1. CrFe2Ni6 (Fmmm): r²SCAN local magnetic moment on Cr -2.69 μB, local magnetic moment on Fe 2.94 μB
2. Ba₈La (I4/mmm): r²SCAN local magnetic moment on La 0.63 μB
3. Ba₃Cr₂O₈ (C2): r²SCAN+U local magnetic moment on Cr 0.77 μB
4. Ba₃MnMo₂O₉ (C2): r²SCAN+U local magnetic moment on Mn 4.16 μB, local magnetic moment on Mo -0.46 μB
5. CaLa₃C (P2₁/c): r²SCAN local magnetic moment on Ca 0.04 μB, local magnetic moment on C -0.05 μB
6. CuMnBr6 (C2/m): r²SCAN+U+rVV10 local magnetic moment on Cu -0.47 μB, local magnetic moment on Mn 3.57 μB
7. YNi₄Au₃O₁₂ (Im-3): r²SCAN+U local magnetic moment on Ni 1.22 μB, local magnetic moment on Au -0.04 μB, local magnetic moment on O -0.08 μB
8. Na₂V(CO₃)(PO₄) (P2₁): r²SCAN+U local magnetic moment on V 1.54 μB
9. TlBaMoF₆ (P-31c): r²SCAN+U local magnetic moment on Mo 1.74 μB
10. CaCuGe₂O₆ (C2/c): r²SCAN+U local magnetic moment on Cu 0.71 μB
11. Ca₂LaUO₆ (Pc): r²SCAN+U local magnetic moment on U 0.88 μB
12. ScPuS₃ (Pnma): r²SCAN local magnetic moment on Pu 4.72 μB
13. Li₂CuNpSe₄ (P2/m): r²SCAN local magnetic moment on Cu -0.32 μB, local magnetic moment on Np 2.99 μB
14. Fr₂MoOF₅ (I4mm): r²SCAN+U local magnetic moment on Mo 0.46 μB, local magnetic moment on O -0.09 μB
15. Sr2Mn2CmO7 (I4/mmm): r²SCAN+U local magnetic moment on Mn 3.05 μB, Cm magnetic moment -6.64 μB
16. K₂CaUSe₄ (P2/m): r²SCAN+rVV10 local magnetic moment on U 2.00 μB